crystal  system  theory  remark  result
Si–N bond-breaking reaction between H₃PO₄ and Si(NHSiH₃)₂(NH₂)-NH₂ (silicon nitride in the cluster approximation) under aqueous conditions  3 added explicit waters, c(etchant) = 1 mol/L, associative path instead of the lowest path located  PBE0-D3(BJ)/SMD//B3LYP-D4  this method missed its lab check; rough, as a constrained structure stands in for a saddle; ωB97M-V's Si-N barriers are far below those from measured etch rates  ΔG‡(25 °C, largest rise from reactants or any earlier minimum) 33.0 kJ mol⁻¹
SiCl3N(C(CH3)(NCH(CH3)2))(CH(CH3)2) adsorbed on Co/Si-terminated CoSi(100)  -  r²SCAN+rVV10//rev-vdW-DF2  the same calculation in rev-vdW-DF2 missed its lab check; a lower, chelated state may have been missed; the slab's lower magnetic state isn't used  adsorption energy E_ads (negative = bound) -1.12 eV; formation energy, gas references CH₄, NH₃, SiH₄, HCl and H₂ 3.39 eV